Simulation summary

MnFe2Ir5 (Pbam) was studied in r2SCAN, where its EFG Vzz (Mn) equals 2.46 ×10²¹ V/m², its EFG asymmetry (Mn) equals 0.64, its magnitude of the Mn quadrupole coupling constant equals 19.6 MHz, its highest Mn NQR frequency equals 5.50 MHz, its EFG Vzz (Fe) equals -1.04 ×10²¹ V/m² and its EFG asymmetry (Fe) equals 0.89.
CoVO4 (C2/m) was studied in r2SCAN+U, where its EFG Vzz (Co) equals -1.59 ×10²¹ V/m², its EFG asymmetry (Co) equals 0.66, its magnitude of the Co quadrupole coupling constant equals 16.2 MHz, its highest Co NQR frequency equals 3.31 MHz, its EFG Vzz (V) equals -2.92 ×10²¹ V/m² and its EFG asymmetry (V) equals 0.12.